## RbBaCrH6 [F-43m]
r²SCAN results
electron density of states mass: 1.8 m_e
effective density of conduction states at 300 K: 6.3e+19 per cm³
distance to the next conduction band of its spin: 0.09 eV
hole density of states mass: 36 m_e
effective density of valence states at 300 K: 5.4e+21 per cm³
distance to the next valence band of its spin: 0.00 eV

## trigonal Cs3NaNp2O9 [P-3m1, no. 164]
r²SCAN results
electron density of states mass: 34 m_e
effective density of conduction states at 300 K: 5e+21 per cm³
distance to the next conduction band: 0.00 eV
hole mass: 3.3 m_e
hole density of states mass: 6.8 m_e
effective density of valence states at 300 K: 4.4e+20 per cm³

## cubic Cs2ThBr6 [Fm-3m, no. 225]
r²SCAN+rVV10 results
electron density of states mass: 18 m_e
effective density of conduction states at 300 K: 1.9e+21 per cm³
distance to the next conduction band: 0.18 eV
hole mass: 1.8 m_e
hole density of states mass: 7.1 m_e
effective density of valence states at 300 K: 4.7e+20 per cm³

## orthorhombic RbCuH2 [Fddd, no. 70]
r²SCAN results
electron density of states mass: 0.74 m_e
effective density of conduction states at 300 K: 1.6e+19 per cm³
distance to the next conduction band: 0.84 eV
hole mass: 1.3 m_e
hole density of states mass: 3.2 m_e
effective density of valence states at 300 K: 1.4e+20 per cm³

## triclinic Ag4CoF7 [P-1, no. 2]
r²SCAN+U results
electron density of states mass: 15 m_e
effective density of conduction states at 300 K: 1.4e+21 per cm³
distance to the next conduction band of its spin: 0.29 eV
hole mass: 5.0 m_e
hole density of states mass: 9.1 m_e
effective density of valence states at 300 K: 6.9e+20 per cm³

## monoclinic FrAt2 [C2/m, no. 12]
r²SCAN+rVV10 results
electron density of states mass: 2.1 m_e
effective density of conduction states at 300 K: 7.4e+19 per cm³
distance to the next conduction band: 1.93 eV
hole mass: 0.20 m_e
hole density of states mass: 4.0 m_e
effective density of valence states at 300 K: 2e+20 per cm³

## monoclinic RhOF [P2_1, no. 4]
r²SCAN results
electron density of states mass: 4.2 m_e
effective density of conduction states at 300 K: 2.1e+20 per cm³
distance to the next conduction band of its spin: 0.00 eV
hole mass: 2.7 m_e
hole density of states mass: 4.0 m_e
effective density of valence states at 300 K: 2e+20 per cm³

## tetragonal Rb2TeCl2F4 [I4/mmm, no. 139]
r²SCAN+rVV10 results
electron density of states mass: 12 m_e
effective density of conduction states at 300 K: 1e+21 per cm³
distance to the next conduction band: 1.28 eV
hole mass: 1.8 m_e
hole density of states mass: 2.9 m_e
effective density of valence states at 300 K: 1.2e+20 per cm³

## trigonal Cr4V2O9 [P-3c1, no. 165]
r²SCAN+U results
electron density of states mass: 11 m_e
effective density of conduction states at 300 K: 9.5e+20 per cm³
distance to the next conduction band of its spin: 0.00 eV
hole mass: 24 m_e
hole density of states mass: 26 m_e
effective density of valence states at 300 K: 3.4e+21 per cm³

## Cs2SeF6 [P-3m1]
r²SCAN results
electron density of states mass: 2.0 m_e
effective density of conduction states at 300 K: 7e+19 per cm³
distance to the next conduction band: 0.57 eV
hole mass: 15 m_e
hole density of states mass: 23 m_e
effective density of valence states at 300 K: 2.8e+21 per cm³

## monoclinic Cs2B2S3O13 [P2_1/c, no. 14]
r²SCAN results
electron density of states mass: 0.56 m_e
effective density of conduction states at 300 K: 1e+19 per cm³
distance to the next conduction band: 0.57 eV
hole mass: 17 m_e
hole density of states mass: 14 m_e
effective density of valence states at 300 K: 1.3e+21 per cm³

## triclinic RbHg2MnBr8 [P-1, no. 2]
r²SCAN+U+rVV10 results
electron density of states mass: 1.3 m_e
effective density of conduction states at 300 K: 3.7e+19 per cm³
distance to the next conduction band of its spin: 2.20 eV
distance to the conduction bottom of the other spin: 1.79 eV
hole mass: 1.5 m_e
hole density of states mass: 1.6 m_e

## trigonal Ti2NbO6 [P-31m, no. 162]
r²SCAN+U results
electron density of states mass: 2.1 m_e
effective density of conduction states at 300 K: 7.9e+19 per cm³
distance to the next conduction band of its spin: 0.22 eV
hole mass: 3.7 m_e
hole density of states mass: 6.5 m_e
effective density of valence states at 300 K: 4.1e+20 per cm³

## orthorhombic BaCe2ZnN4 [Cmcm, no. 63]
r²SCAN results
electron density of states mass: 11 m_e
effective density of conduction states at 300 K: 8.6e+20 per cm³
distance to the next conduction band: 0.00 eV
hole mass: 1.7 m_e
hole density of states mass: 4.3 m_e
effective density of valence states at 300 K: 2.3e+20 per cm³

## monoclinic ZnInBrCl2 [P2_1/m, no. 11]
r²SCAN+rVV10 results
electron density of states mass: 1.6 m_e
effective density of conduction states at 300 K: 5e+19 per cm³
distance to the next conduction band: 0.15 eV
hole mass: 1.5 m_e
hole density of states mass: 2.8 m_e
effective density of valence states at 300 K: 1.2e+20 per cm³

## C22H24N2NiO8 [P-1]
r²SCAN+rVV10 results
electron density of states mass: 2.8 m_e
effective density of conduction states at 300 K: 1.2e+20 per cm³
distance to the next conduction band of its spin: 0.13 eV
distance to the conduction bottom of the other spin: 0.02 eV
hole mass: 36 m_e
hole density of states mass: 9.2 m_e

## Rb3La2AcTe6 [C2/m]
r²SCAN+rVV10 results
electron density of states mass: 1.4 m_e
effective density of conduction states at 300 K: 4.1e+19 per cm³
distance to the next conduction band: 0.17 eV
hole mass: 0.84 m_e
hole density of states mass: 1.5 m_e
effective density of valence states at 300 K: 4.7e+19 per cm³

## trigonal Sr3Ga3Ge2NbO14 [P321, no. 150]
r²SCAN results
electron density of states mass: 1.0 m_e
effective density of conduction states at 300 K: 2.5e+19 per cm³
distance to the next conduction band: 0.51 eV
hole mass: 5.1 m_e
hole density of states mass: 9.7 m_e
effective density of valence states at 300 K: 7.6e+20 per cm³

## rhombohedral HfH2Te [R3m, no. 160]
r²SCAN results
electron density of states mass: 1.2 m_e
effective density of conduction states at 300 K: 3.1e+19 per cm³
distance to the next conduction band: 1.04 eV
hole mass: 0.28 m_e
hole density of states mass: 1.3 m_e
effective density of valence states at 300 K: 3.8e+19 per cm³

## cubic Ba2YOsO6 [Fm-3m, no. 225]
r²SCAN results
electron density of states mass: 1.5 m_e
effective density of conduction states at 300 K: 4.7e+19 per cm³
distance to the next conduction band of its spin: 0.61 eV
hole mass: 2.1 m_e
hole density of states mass: 3.2 m_e
effective density of valence states at 300 K: 1.4e+20 per cm³

## monoclinic CH4N6 [P2_1/c, no. 14]
r²SCAN+rVV10 results
electron density of states mass: 9.9 m_e
effective density of conduction states at 300 K: 7.8e+20 per cm³
distance to the next conduction band: 0.00 eV
hole mass: 13 m_e
hole density of states mass: 18 m_e
effective density of valence states at 300 K: 1.9e+21 per cm³

## monoclinic CsCaBiO3 [P2_1/m, no. 11]
r²SCAN+rVV10 results
electron density of states mass: 1.9 m_e
effective density of conduction states at 300 K: 6.5e+19 per cm³
distance to the next conduction band: 0.20 eV
hole mass: 1.0 m_e
hole density of states mass: 7.5 m_e
effective density of valence states at 300 K: 5.2e+20 per cm³

## trigonal NaCoRhF6 [P312, no. 149]
r²SCAN+U results
electron density of states mass: 10 m_e
effective density of conduction states at 300 K: 8e+20 per cm³
distance to the next conduction band of its spin: 0.05 eV
distance to the conduction bottom of the other spin: 0.00 eV
hole mass: 16 m_e
hole density of states mass: 14 m_e

## triclinic C18H12F4 [P-1, no. 2]
r²SCAN+rVV10 results
electron density of states mass: 5.8 m_e
effective density of conduction states at 300 K: 3.5e+20 per cm³
distance to the next conduction band: 1.04 eV
hole mass: 0.84 m_e
hole density of states mass: 1.8 m_e
effective density of valence states at 300 K: 6.2e+19 per cm³